Computed values

r²SCAN run on amorphous InGaZnO₄, Ga atom (bonded to 4 O at 1.80 to 1.85 Å) (the lower in coupling of 2 such), pristine, quenched model 5 (remark: such values missed their lab check; a learned potential made the glass) finished: C_Q (e²qQ/h) of ⁷¹Ga = 11.6 MHz, EFG asymmetry parameter η = 0.37